DFT results

crystal  method  remark  kex,down per path (T = 25 °C) [s⁻¹]  kex,down per path (T = 100 °C) [s⁻¹]  kex,down per path (T = 250 °C) [s⁻¹]  kex,down per path (T = 400 °C) [s⁻¹]
single Pd adatom at a close-packed step on Pd(100)  transition-state theory on r2SCAN+rVV10 with PBEsol's prefactor  this method missed its lab check on barriers; the slab's magnetism may be an artefact; the prefactor is assumed, and may be tenfold off  0.0043  4.1  10000  770000
isolated Ta adatom on Ru(0001) at an A step (square microfacet)  transition-state theory on PBEsol  the same calculation in r2SCAN+rVV10 missed its lab check on barriers; the prefactor is assumed, and may be tenfold off  2.1e+06  3.4e+07  7.9e+08  4.6e+09